First-principles data

[r2SCAN meta-GGA] silicon carbide [P6_3mc, hexagonal], Si-site Ti at an a-type TED, 4H stacking, [0001] line with b = 1/3⟨11-20⟩, glide on (1-100), lowest-energy reconstruction found for the core, single defect per 10.1 Å length of dislocation: shortest bond length of Ti at the dislocation core in the 0 charge state = 2.09 Å, q_Löwdin(Ti) at the dislocation core, defect charge q = 0 = 1.26 e, core-centre distance of the minimum-energy site, charge 0 = 1.4 Å, ΔV/V (Voronoi) of its most favorable site in the clean core (q = 0) = 27.3 %
[r2SCAN meta-GGA] extra Ti atom in amorphous SiOₓ with x = 1.5, charge state +1, averaged over the lowest-energy site in each cell (remark: this method missed its lab check; the glass is a bond-switching model; charge or spin leaves the guest in some cells): d_min(Ti–X), X = any neighbouring atom = 1.95 Å
[r2SCAN meta-GGA] single interstitial Ti atom in a-Al2O3, charge state +3, averaged over the lowest-energy site in each cell (remark: this method missed its lab check; a learned potential made the glass): d_min(Ti–X), X = any neighbouring atom = 1.94 Å